Calculated properties

- amorphous Ga2O3, Ga atom (neighbours O at 1.88, 1.92 and 1.93 Å; nearest metal Ga at 3.06 Å; 1.87 Å from the defect) with the most spin in its sphere at an O vacancy (charge +1; the missing O was bonded to 3 Ga; nearest metals Ga at 1.9 Å, Ga at 2.4 Å, Ga at 3.0 Å, Ga at 3.2 Å and Ga at 3.7 Å): HSE06 on r2SCAN geometries (remark: a learned potential made the glass; this form is never the stable one in HSE06) s-projected atomic spin population (PAW sphere) 0.205 electrons, np↑ − np↓ within the atomic PAW sphere 0.130 electrons, d-projected spin population within the atomic PAW sphere 0.002 electrons
- indium zinc oxide (amorphous, 5 In per 1 Zn), H atom (neighbours Zn at 1.75 Å (which has 4 O), In at 2.10 Å (4 O); nearest O at 2.29 and 2.43 Å) at interstitial H (charge 0; as H on metal; nearest metals Zn at 1.7 Å, In at 2.1 Å, In at 3.0 Å, In at 3.1 Å and In at 3.2 Å): r²SCAN (remark: a learned potential made the glass; the structure isn't a minimum in HSE06; this form is never the stable one in HSE06) s-projected atomic spin population (PAW sphere) 0.164 electrons
- amorphous form of InGaZnO4, H atom (neighbours Zn at 1.65 Å (which has 3 O), Zn at 1.82 Å (3 O); nearest O at 2.68 and 2.74 Å) at an O vacancy holding one H (charge 0; as H on metal; the missing O was bonded to 1 In and 3 Zn; nearest metals Zn at 1.7 Å, Zn at 1.9 Å, Zn at 2.6 Å, In at 2.7 Å and Ga at 3.2 Å): LAK on r2SCAN geometries (remark: a learned potential made the glass; this form is never the stable one in HSE06) s-projected atomic spin population (PAW sphere) 0.001 electrons
- amorphous oxide with a metal composition of In:Ga:Zn = 1:1:2, Ga atom (neighbours O at 1.83, 1.85 and 1.86 Å; H at 1.63 Å; nearest metal Ga at 3.02 Å; 1.63 Å from the defect) at an O vacancy holding two H (charge +1; as two H on metals; the missing O was bonded to 1 Ga and 2 Zn; nearest metals Ga at 1.9 Å, Zn at 2.0 Å, Zn at 2.2 Å, Zn at 3.2 Å and Ga at 3.3 Å): HSE06 on r2SCAN geometries (remark: a learned potential made the glass; the structure isn't a minimum in HSE06; this form is never the stable one in HSE06) s-projected atomic spin population (PAW sphere) 0.002 electrons, np↑ − np↓ within the atomic PAW sphere 0.006 electrons, d-projected spin population within the atomic PAW sphere 0.002 electrons
- indium gallium oxide (amorphous, 1 In per 5 Ga), In atom (neighbours O at 2.06, 2.11, 2.15, 2.17 and 2.29 Å; nearest metal Ga at 3.15 Å; 2.58 Å from the defect) at an O vacancy (charge +1; the missing O was bonded to 1 In and 2 Ga; nearest metals Ga at 1.5 Å, Ga at 2.5 Å, In at 2.6 Å, In at 3.4 Å and Ga at 3.6 Å): LAK on r2SCAN geometries (remark: a learned potential made the glass; this form is never the stable one in HSE06) s-projected atomic spin population (PAW sphere) 0.003 electrons, np↑ − np↓ within the atomic PAW sphere 0.001 electrons, d-projected spin population within the atomic PAW sphere 0.002 electrons
- amorphous In-Ga-Zn oxide (In:Ga:Zn = 3:2:1), O atom (neighbours Ga at 1.80 Å (which has 4 O), Ga at 1.84 Å (3 O), Zn at 1.97 Å (4 O); 3.05 Å from the defect) at an O vacancy (charge +1; the missing O was bonded to 1 In, 1 Ga and 1 Zn; nearest metals Ga at 1.9 Å, Zn at 2.5 Å, In at 2.6 Å, In at 3.1 Å and Ga at 3.4 Å): r²SCAN (remark: a learned potential made the glass; it may ionize in a larger cell; this form is never the stable one in HSE06) s-projected atomic spin population (PAW sphere) 0.005 electrons, np↑ − np↓ within the atomic PAW sphere 0.038 electrons
- amorphous Ga-Zn oxide (Ga:Zn = 2:1), H atom (neighbours Ga at 1.56 Å (which has 3 O), Zn at 1.95 Å (4 O); nearest O at 2.40 and 2.62 Å) at an O vacancy holding one H (charge 0; as H on metal; the missing O was bonded to 2 Ga and 1 Zn; nearest metals Zn at 1.6 Å, Ga at 1.9 Å, Ga at 2.2 Å, Zn at 3.3 Å and Zn at 3.6 Å): r²SCAN (remark: a learned potential made the glass; this form is never the stable one in HSE06) s-projected atomic spin population (PAW sphere) 0.002 electrons
- indium zinc oxide (amorphous, 1 In per 2 Zn), O atom (neighbours Zn at 2.00 Å (which has 4 O), Zn at 2.06 Å (5 O), In at 2.13 Å (5 O), In at 2.19 Å (6 O); H at 2.25 Å; 2.24 Å from the defect) at interstitial H (charge 0; as H on metal; nearest metals Zn at 1.8 Å, Zn at 1.8 Å, Zn at 1.9 Å, Zn at 2.8 Å and In at 3.2 Å): HSE06 on r2SCAN geometries (remark: a learned potential made the glass; this form is never the stable one in HSE06) s-projected atomic spin population (PAW sphere) 0.005 electrons, np↑ − np↓ within the atomic PAW sphere 0.095 electrons